DFT-r2SCAN predicts that Sr2Cu2SbAs (space group No. 187) has an elastic constant (C11) of 135 GPa, an elastic constant (C12) of 38.4 GPa, an elastic constant (C13) of 27.9 GPa, an elastic constant (C33) of 81.5 GPa and an elastic constant (C44) of 34.5 GPa.